{"formula": "Ag4O4STe", "sg": "P213", "xc": "HSE06 with spin–orbit coupling", "n_i(900 K) [per cm³]": 3.6e+15}
{"formula": "P2V3", "sg": "P4/m", "xc": "r2SCAN with spin–orbit coupling", "MCA constant [MJ/m³]": 0.0028, "anisotropy energy E_ani [meV per magnetic atom]": 0.0007}
{"formula": "NiIrVS4", "sg": "Imma", "xc": "r2SCAN with spin–orbit coupling", "MCA constant [MJ/m³]": 2.10, "anisotropy energy E_ani [meV per magnetic atom]": 0.76}
{"formula": "La6ReCl10", "sg": "P1", "xc": "r2SCAN+rVV10", "cell volume per atom [Å3/atom]": 29}
{"formula": "Cd2OSe", "sg": "I-42d", "case": "vacancy on the O sublattice", "xc": "r2SCAN with HSE06 band edges", "remark": "further charges may be stable", "(2+/1+) level relative to the valence band maximum [eV]": 0.80, "(2+/1+) level's depth below the conduction band minimum [eV]": 0.03, "(1+/0) level relative to the valence band maximum [eV]": 0.83, "(1+/0) level's depth below the conduction band minimum [eV]": 0.01}
{"formula": "hexagonal molybdenum ditelluride", "case": "Te-on-Mo antisite, in the growth that favours it most", "xc": "r2SCAN+rVV10 with HSE06 band edges", "formation energy (charge +1, Fermi level at VBM) [eV]": 2.65, "formation energy (charge 0, Fermi level at VBM) [eV]": 2.95, "formation energy (charge -1, Fermi level at VBM) [eV]": 3.59, "formation energy (charge -2, Fermi level at VBM) [eV]": 4.77}
{"formula": "Rh2MnGa", "sg": "P4/mmm", "xc": "r2SCAN with spin–orbit coupling", "MCA constant [MJ/m³]": 0.22, "anisotropy energy E_ani [meV per magnetic atom]": 0.076}
{"formula": "AgBi2IrO8", "sg": "Cmmm", "case": "193Ir Mössbauer spectrum", "xc": "r2SCAN", "electric quadrupole splitting at the iridium nucleus [mm/s]": -2.12, "Ir-site V_zz [×10²¹ V/m²]": -12.9, "quadrupole asymmetry parameter for iridium": 0.64}
{"formula": "Ba2Br8CeRb", "sg": "P2/m", "xc": "HSE06", "largest unsigned sphere-projected magnetic moment among cerium sites [μ_B]": 0.99}
{"formula": "Ga2GeLi2S6", "sg": "Fdd2", "xc": "r2SCAN", "root-mean-square displacement of Li along one axis at 0 K [Å]": 0.117, "root-mean-square displacement of Ga along one axis at 0 K [Å]": 0.045, "root-mean-square displacement of Ge along one axis at 0 K [Å]": 0.043, "root-mean-square displacement of S along one axis at 0 K [Å]": 0.056}
{"formula": "sodium iron(III) sulfate (NaFe(SO4)2)", "sg": "C2/m", "case": "at 300 K", "xc": "r2SCAN+U", "median heat-carrier MFP [nm]": 4.6, "thermal-conductivity-weighted median phonon lifetime [ps]": 1.6}
{"formula": "Pt2NiAl", "sg": "Cmmm", "xc": "r2SCAN", "Pt-site V_zz [×10²¹ V/m²]": 15.9, "quadrupole asymmetry parameter for platinum": 0.47, "quadrupole asymmetry parameter for nickel": 0.27}